Within r2SCAN+rVV10, the band of the Hf-Cl stretch of Cl bonded to Hf (one mode per cell) at the reacting site after the step La-O-H* + HfCl4 → La-O-HfCl3* + HCl (earlier: LaCp3 binds at O-H and loses Cp as CpH, then H2O replaces the grafted group's Cp with OH, releasing CpH (twice)) on α-cristobalite SiO2(101) surface with 4.9 single silanol groups per nm² (slab model with a cell area of 1.6 nm²) (remark: such values missed their lab check in r2SCAN+rVV10; the product may have lower forms; less sure, as it couples to atoms that were held) is found to have a harmonic frequency ω of 359 cm^-1 and a harmonic frequency with H replaced by D of 358 cm^-1.